crystal	space group	system	measured	method	remark	result
Hf4TaC3N2	Cm	neutral N monovacancy (V_N) (next to 4 Hf and 2 Ta), pure-element reservoirs, 30-atom supercell	-	DFT-HSE06	doubtful: it includes the strain energy of another functional's geometry	formation energy 2.74 eV
Mg2Al2S3Te2	P-3m1	-	-	DFT (LDA)	-	formation energy -1.05 eV atom⁻¹
Co9Se8	I4/mmm	neutral Co monovacancy (V_Co) (7-fold site), Se-rich case, periodic cell with 34 atoms	-	DFT-PBEsol	-	formation energy -0.01 eV
TiNi3Si4	Pmc2_1	neutral Ni monovacancy (V_Ni) (12-fold site), 32 atoms per supercell	-	DFT-r2SCAN	-	average outward displacement of the defect's nearest neighbors -0.044 angstrom; largest atomic shift in the host crystal 0.156 angstrom
CaZrSi2O7	C2	-	-	DFT-r2SCAN	-	average distance from Si to its 4 nearest neighbors 1.631 angstrom
UCoAl	P-62m	Ga atom occupying an Al lattice site (Ga_Al), 1-in-9 replacement	-	DFT-PBEsol	-	electronic density of states near the Fermi level (within about 0.4 eV) 1.574 states/eV per atom; spin polarisation of the electronic states near the Fermi level 36.58 %; net magnetic moment of the simulation cell (spin only) 8.955 μB; highest spin moment of any atom 0.994 μB
FePdP	P4/nmm	-	-	DFT-r2SCAN	-	formation energy -0.37 eV atom⁻¹
Sc2IrCu	Fm-3m	neutral Sc-on-Ir antisite defect (Sc_Ir), 32 atoms per supercell	-	HISS	-	electronic density of states near the Fermi level (within about 0.4 eV) 0.417 states/eV per atom
ThPt2B2C	I4/mmm	(100) face, 7.6-Å-thick slab	-	DFT-r2SCAN	-	electronic density of states near the Fermi level (within about 0.2 eV) 0.649 states/eV per atom
EuRh2Ge2	I4/mmm	-	-	HSEsol	-	computed E_gap 0.00 eV
Hg2SeTe	P-4m2	(100) face, 15.7-Å-thick slab	-	DFT-PBEsol	-	ionization energy 4.93 eV
Ge2Si3C3	Pm	neutral Si-on-Ge antisite defect (Si_Ge) (site 2 of 2), 32 atoms per supercell	-	rev-vdW-DF2	-	electronic density of states near the Fermi level (within about 0.4 eV) 0.148 states/eV per atom
Ba2LaAu	P4mm	(110) face, 8.3-Å-thick slab	-	DFT-r2SCAN	-	avg. NN distance r_NN 3.403 angstrom; z_max − z_min of the slab's atomic positions 6.619 angstrom; shortest interatomic distance 3.005 angstrom
ZrPd2O6	P-31m	(11-20) face, 5.1-Å-thick slab	-	r2SCAN+D3(BJ)	-	E_surf 1.74 J m-2
MgBi2	C2/m	-	-	DFT-PBEsol	-	formation energy -0.08 eV atom⁻¹
Mg4RhNi	I422	neutral O interstitial (O_i), pure-element reservoirs, 24-atom supercell	-	DFT-r2SCAN	-	formation energy -3.81 eV
La3Bi7	-	(010) film, about 13 Å thick, with Sb for the outermost Bi	-	DFT-PBEsol	-	electronic density of states near the Fermi level (within about 0.2 eV) 0.494 states/eV per atom
K2OsO2Cl4	I4/mmm	(101) surface, 16.3 Å film	-	HISS	-	computed minimum direct energy gap 4.168 eV
Fe3Pt	Pm-3n	-	Fe3Pt (Cu3Au type, Pm-3m): ordered moment 2.7 μB (for Fe, 4.2 K, atomically ordered)	DFT-r2SCAN	-	electronic density of states near the Fermi level (within about 0.4 eV) 0.503 states/eV per atom; spin polarisation of the electronic states near the Fermi level -49.90 %; highest spin moment of any atom 2.960 μB
MnNiCu2	I4/mmm	(100) surface, 5.3 Å film	-	PBEsol+DMFT	-	largest paramagnetic-state d-shell local moment at long times 3.886 μB; largest instantaneous d-shell magnetic moment 3.964 μB
Ag2SnSiTe4	Fmm2	neutral Te vacancy (site 1 of 2), 32-atom cell	-	DD-r2SCANH	-	computed largest energy gap near the Fermi level 0.906 eV; computed highest occupied to lowest unoccupied eigenvalue gap 0.906 eV
In3GaPSb3	R3m	neutral Sb monovacancy (V_Sb) (next to 1 Ga and 3 In), pure-element reservoirs, 32-atom supercell	-	r2SCAN+SOC	doubtful: it includes the strain energy of another functional's geometry	formation energy 2.19 eV
CdZn6Se3Te4	R3m	neutral Te vacancy (site 4 of 4), 42-atom cell, from the pure elements	-	DFT-PBEsol	doubtful: it relaxed to a cell whose proportions differ from the given one's by over 8%	formation energy 3.03 eV
YRhAu2	I4/mmm	(100) face, 6.0-Å-thick slab	-	PET-OMat-S (machine-learned potential)	-	E_surf 1.46 J m-2